hexagonal Hf2Nb3N5 in #187 was studied in PET-OMat-S (machine-learned potential), where its V/N equals 11.4 Å³ per atom. Within HSE06@PBE, orthorhombic SnGeO4 in #65 (+4.5% uniaxial strain along [100], other dimensions held) is found to have a calculated min. direct gap of 2.184 eV.